formula	space group	system	theory	remark	Fermi surface area summed over both spins [Å⁻²]	mean Fermi velocity [×10⁵ m/s]	density of states at the Fermi level [states/(eV atom)]
hcp Pb	-	-	DFT-PBEsol	not checked against measurements; the lattice has imaginary phonons at 295 K in one or more functionals	36.8	13.5	0.530
CuAu3	Pm-3m, cubic	-	DFT-PBEsol	not checked against measurements	28.0	10.7	0.301
delta-Ni2Al3	P-3m1	-	TASK	not checked against measurements	20.8	8.90	0.209
LuNi4B	P6/mmm, hexagonal	-	TASK	not checked against measurements	20.7	4.64	0.360
LaNi2Si	R-3m	-	DFT (r2SCAN)	not checked against measurements	26.0	5.92	0.547
Al6Re	Cmcm, orthorhombic	-	TASK	not checked against measurements	10.5	6.63	0.177
Nb2B3	Cmcm, orthorhombic	-	DFT-PBEsol	not checked against measurements	28.8	6.86	0.280
Mg	I4/mmm	-	r2SCAN + SOC	not checked against measurements; the lattice has imaginary phonons at 295 K in one or more functionals	37.3	13.0	0.425
Cu3Al	Pmmn	with the a axis shorter than b	LAK	not checked against measurements	39.1	10.5	0.303
rock-salt ZrP	-	-	r2SCAN + SOC	not checked against measurements	32.1	8.67	0.455
YNi2Ge2	I4/mmm, tetragonal	-	DFT (r2SCAN)	not checked against measurements	27.3	5.49	0.596
PdBi	P6_3/mmc, hexagonal	-	TASK	not checked against measurements	29.2	11.4	0.377